compound & symmetry & case & functional & remark & result \\
\hline
TiWNi2Zn2 & P-3m1 & - & r2SCAN meta-GGA & - & enthalpy of formation -0.14 eV per atom \\
K$_{4}$Pd$_{2}$S$_{3}$O$_{3}$ & Cm & - & BLYP & doubtful: it includes the strain energy of another functional's geometry & enthalpy of formation -0.79 eV per atom \\
YSc$_{2}$In$_{2}$N$_{5}$ & Imm2 & - & DFT (PBEsol) & - & enthalpy of formation -1.09 eV per atom \\
TiPb & Cmcm & - & r2SCAN meta-GGA & - & D(E) averaged from about 0.2 eV below to about 0.2 eV above E$_{F}$ 0.615 states/eV per atom; mean magnitude of the group velocity on the Fermi surface 2.286 10⁵ m/s \\
ScSb$_{2}$ & I4/mcm & - & DFT-LDA & - & D(E) averaged from about 0.2 eV below to about 0.2 eV above E$_{F}$ 0.741 states/eV per atom \\
BaLaIr$_{2}$Ge$_{6}$ & Amm2 & - & r2SCAN meta-GGA & without LO-TO splitting & highest Γ-point phonon frequency 253 cm^-1 \\
tetragonal strontium carbide & I4/mmm & ε$_{biax}$ = -4.5% in the (001) plane, all other strains zero & SCAN0 & - & computed minimum direct energy gap 4.444 eV \\
Mg$_{7}$In & P-6m2 & - & SCAN & - & enthalpy of formation -0.08 eV per atom \\